Simulation summary

1. Si(100)-(2×1), with one NH2 and one H on each dimer, and every NH2 on the same side of the row, I atom (bonded to Si; accepting an H bond from N) of intact adsorbed SiH2I2, coverage 0.85 per nm²: PBEsol ΔSCF on r²SCAN+rVV10 geometries (remark: its lab check passed, but had no case like this; at best metastable, as a reacted form is lower) binding energy Eb of the iodine 3d5/2 level with respect to the vacuum level of the surface without adsorbates (calibrated to one measured line) 623.08 eV
2. bare CoSi2(111), ending in a Si-Co-Si trilayer, I atom (bonded to Si, and to Co of the surface) of intact adsorbed SiI4, coverage 0.91 per nm²: PBEsol ΔSCF on r²SCAN+rVV10 geometries (remark: its lab check passed, but had no case like this; at best metastable, as a reacted form is lower) I 3d5/2 BE (vs. EF, one-point calibration to experiment) 620.09 eV
3. clean (-111)-oriented monoclinic HfO₂ surface, I atom (bonded to Hf, and to Hf of the surface; I-Hf 2.95 Å, I-surface Hf 3.03 Å) of intact adsorbed HfI4, coverage 0.76 per nm²: r²SCAN ΔSCF on r²SCAN+rVV10 geometries (remark: its lab check passed, but had no case like this) binding energy Eb of the iodine 3d5/2 level with respect to the vacuum level of the surface without adsorbates (calibrated to one measured line) 624.53 eV
4. bare monoclinic ZrO2(-111), I atom (bonded to Hf, and to 2 Zr of the surface) of intact adsorbed HfI4, coverage 0.75 per nm²: HSE06 ΔSCF on r²SCAN+rVV10 geometries (remark: its lab check passed, but had no case like this) binding energy Eb of the iodine 3d5/2 level with respect to the vacuum level of the surface without adsorbates (calibrated to one measured line) 624.52 eV